First-principles data

Pt6CuGa (P4/mmm) by DFT (r2SCAN) → ε″ (interband, 3 eV) 14, ε″ (interband, 5 eV) 5.6
AmReH9 (P63/mmc) by DFT (r2SCAN) → saturation magnetisation μ_0M_s 0.87 T
PbMo2O5(SeO3)2 (P-1) by r²SCAN+rVV10 → n(Pb 6s) per atom summed over filled states 1.9, mean energy of the filled lead 6s states measured from the valence band edge -4.91 eV, n(Pb 6p) per atom summed over filled states 0.8, mean energy of the filled lead 6p states measured from the valence band edge -3.47 eV, n(Mo 4d) per atom summed over filled states 3.4, mean energy of the filled molybdenum 4d states measured from the valence band edge -4.41 eV
La3GeP (Pmmn) by r²SCAN+rVV10 → plasma energy 2.40 eV, root mean square (RMS) electron velocity on the Fermi surface 3.34 ×10⁵ m/s, figure of merit ρ0λ 29.7 ×10⁻¹⁶ Ω m², lowest Drude plasma frequency 2.28 eV, Drude plasma energy (maximum over directions) 2.54 eV, product of resistivity and electron mean free path along the most favourable axis 27.9 ×10⁻¹⁶ Ω m²
SrPd2Sn2 (C2/m) by DFT (r2SCAN) → N(EF) with SOC 0.38 per eV per atom
(NH4)2CuCl4·2H2O (P42/mnm) by r²SCAN+rVV10 → H–O nearest-neighbor distance 0.99 Å, N–H nearest-neighbor distance 1.03 Å, Cu–O nearest-neighbor distance 1.93 Å, H–Cl nearest-neighbor distance 2.08 Å
Zr4TiIn3 (I4/mmm) by DFT (r2SCAN) → Zr 4d projected DOS at the Fermi level (states/eV per Zr atom) 1.06, Ti 3d projected DOS at the Fermi level (states/eV per Ti atom) 1.02, In 5s projected DOS at the Fermi level (states/eV per In atom) 0.016, In 5p projected DOS at the Fermi level (states/eV per In atom) 0.24
Cr2Se3 (chromium sesquiselenide) (C2/m) by DFT (r2SCAN) → single-crystal elastic constant C46 -1.6 GPa
Ca2Ru2Zn15 (R-3m) by DFT (r2SCAN) → volume per atom 15.6 Å³ per atom
ScNb2B4 (Immm) by DFT (r2SCAN) → plasma energy 4.53 eV, root mean square (RMS) electron velocity on the Fermi surface 6.13 ×10⁵ m/s, figure of merit ρ0λ 15.2 ×10⁻¹⁶ Ω m², lowest Drude plasma frequency 3.30 eV, Drude plasma energy (maximum over directions) 6.17 eV, product of resistivity and electron mean free path along the most favourable axis 8.30 ×10⁻¹⁶ Ω m²
Sr2Cu4ZnGa3 (P-4m2) by DFT (r2SCAN) → real part of the dielectric constant at a wavelength of 633 nm -13, imaginary permittivity ε″ at 633 nm 17
LaNiRhSbP (P4/nmm) by DFT (r2SCAN) → reflectance at 450 nm 40 %, reflectance at 550 nm 39 %, reflectance at 633 nm 42 %, reflectance at 650 nm 43 %
MgAg2Au6 (C2/m) by DFT (r2SCAN) → average interband contribution to Im(ε) in the 800–2500 nm range 23
Y9Al3N2 (P-3m1) by DFT (r2SCAN) → n(Y 4d) per atom summed over filled states 1.9, band center ε_4d − EF of occupied Y states -1.94 eV, n(Al 3p) per atom summed over filled states 2.5, band center ε_3p − EF of occupied Al states -1.74 eV, n(N 2p) per atom summed over filled states 4.1, band center ε_2p − EF of occupied N states -4.20 eV
Nb5B2As (I4/mcm) by DFT (r2SCAN) → reflectance at 450 nm 49 %, reflectance at 550 nm 51 %, reflectance at 633 nm 53 %, reflectance at 650 nm 54 %
PdAuF4 (C2/c) by DFT (r2SCAN) → N(EF) with SOC 0.33 per eV per atom
C4H9Cl3Sn (P21/m) by r²SCAN+rVV10 → energy spacing of the two uppermost valence bands 0.00 eV
HfZr3Se6 (C2/m) by DFT (r2SCAN) → real part of the dielectric constant at a wavelength of 633 nm 0.12, imaginary permittivity ε″ at 633 nm 4.8
EuCuTeO6 (P-31c) by DFT (r2SCAN) → convex hull distance ΔE_hull 0.0 meV per atom, cohesive energy Ec 4.43 eV atom⁻¹, density ρ 6.43 g/cc, formation energy per atom including spin-orbit coupling -1.608 eV atom⁻¹
Ni2IrAu (P4/mmm) by DFT (r2SCAN) → heat of formation 0.08 eV atom⁻¹
BaCa2F7 (C2/m) by DFT (r2SCAN) → net magnetic moment μ 0.10 μB per atom
Nb6CoRu (Pm-3) by DFT (r2SCAN) → modulus of rigidity 77.4 GPa, modulus of elasticity in tension 206 GPa, Poisson's coefficient ν 0.33, density ρ 8.93 g/cc, bulk modulus B 203 GPa, A^U 0.84
Ag3Cu2Se4 (P-1) by DFT (r2SCAN) → n(Ag 4d) per atom summed over filled states 9.7, band center ε_4d − EF of occupied Ag states -4.06 eV, n(Cu 3d) per atom summed over filled states 9.6, band center ε_3d − EF of occupied Cu states -2.51 eV, n(Se 4p) per atom summed over filled states 4.7, band center ε_4p − EF of occupied Se states -3.10 eV
Ba8MgAg2 (Cm) by DFT (r2SCAN) → volume per atom 49.0 Å³ per atom